Computed values

We ran GGA-PBEsol on random substitution of aluminum by magnesium in ScAl3 in Pm-3m, #221 (concentration 16% on the aluminum sublattice, 12.0 per 100 sites overall) and found that its typical dNN(Mg–Mg) is 2.95 Å, its typical distance d(Mg–Sc) to the closest Sc atom is 2.94 Å, its typical distance d(Mg–Al) to the closest Al atom is 2.90 Å, its typical dNN(Sc–Sc) is 4.03 Å, its typical distance d(Sc–Al) to the closest Al atom is 2.87 Å and its typical dNN(Al–Al) is 2.88 Å.
When an ordered monolayer of the phosphonic acid C11H25O3P (R-PO(OH)2 → RPO3H* + ½ H2, R = undecyl) on bare Ag(111) surface (2-molecule cell, 3.97 molecules/nm²) is calculated with rev-vdW-DF2 (remark: not checked against measurements), the reaction energy per molecule relative to the uncoated surface and gas-phase molecules (negative = favorable) is -1.95 eV, the area-normalised energy of reaction between the uncoated substrate and the vapour (negative when exothermic) is -7.8 eV/nm² and the WF of the uncoated surface is 4.80 eV.
When the reaction Si-CH3 + H2S → Si-SH + CH4 of one molecule with one Si-CH3 bond in OSG network (SiCOH) of composition Si30C10O55H30 with a third as many CH3 groups as silicon atoms (one bond chosen for a low TS, 1.84 Å long, coordination 3 O + 1 C at the attacked Si and 3 H + 1 Si at the leaving C, angles to the bond at that C 111°, 111°, 111°) is calculated with transition-state theory on r²SCAN+rVV10 (remark: not checked against measurements; the glass is a bond-switching model; no tunnelling or back reaction), the log10(A/s⁻¹) at 900 °C (ZPE term included in A) is 11.6.
We ran r²SCAN on the 11 non-hydroxyl O atoms (those within 4 Å of the defect) at interstitial H (charge -1; as a hydroxyl; nearest metals Zn at 2.3 Å, Zn at 2.4 Å, Zn at 2.4 Å, In at 2.7 Å and Zn at 2.8 Å) in amorphous In-Zn-O with In:Zn = 1:3 (remark: not checked against measurements; a learned potential made the glass; it may ionize in a larger cell; metals trap two of the electrons, and in HSE06 such forms are almost never as stable as charge +1; includes a lasting rearrangement of the glass; without the cell's charged background, about 0.2 eV higher per unit of positive charge) and found that its initial-state contribution to the mean oxygen 1s binding-energy shift from the same atoms in the absence of the defect is -0.17 eV.